Calculated properties

Calculations on Ti2V2Ga (C2/m) with r2SCAN with spin–orbit coupling yield a magnetic anisotropy constant of 0.014 MJ/m³ and a magnetic anisotropy energy of 0.0033 meV per magnetic atom. Calculations on AsP<sub>5</sub> (Cm, no. 8) with r2SCAN+rVV10 yield a rms displacement along one axis at 0 K (As) of 0.044 Å and a rms displacement along one axis at 0 K (P) of 0.052 Å. With r2SCAN, we obtain for CoRh<sub>6</sub>Pt (C2/m, no. 12) a field gradient Vzz (Co) of 3.17 ×10²¹ V/m², a field gradient's asymmetry (Co) of 0.13, a quadrupole coupling size (Co) of 32.2 MHz, a highest NQR line (Co) of 6.89 MHz, a field gradient Vzz (Pt) of -1.76 ×10²¹ V/m² and a field gradient's asymmetry (Pt) of 0.39. Calculations on RbMgVCl<sub>6</sub> (C2, no. 5) with r2SCAN with spin–orbit coupling yield a magnetic anisotropy constant of 0.0014 MJ/m³ and a magnetic anisotropy energy of 0.0022 meV per magnetic atom. Calculations on a silicon atom occupying an antimony lattice site (Si_Sb) in Bi₂CuSbO₆ (No. 14) (defect formation energy minimized over growth conditions) with r2SCAN with HSE06 band edges (remark: further charges may be stable) yield a formation energy with Fermi level at valence band top (charge 0) of 1.62 eV. Calculations on K<sub>3</sub>Co<sub>2</sub>F<sub>7</sub> (C2, no. 5) (at 300 K) with r2SCAN+U yield a four phonon percent of heat carrying phonons scattering of 20 and a tunnelling percent of conductivity of 24. With r2SCAN, we obtain for CaLaPt (P4/mmm, no. 123) a field gradient Vzz (Pt) of -27.9 ×10²¹ V/m² and a field gradient's asymmetry (Pt) of 0.00. With r2SCAN, we obtain for the 193Ir Mössbauer spectrum of La<sub>2</sub>Ru<sub>3</sub>IrGe<sub>4</sub> (P-4m2, no. 115) a quadrupole splitting (Ir) of 0.91 mm/s, a field gradient Vzz (Ir) of 5.90 ×10²¹ V/m² and a field gradient's asymmetry (Ir) of 0.00.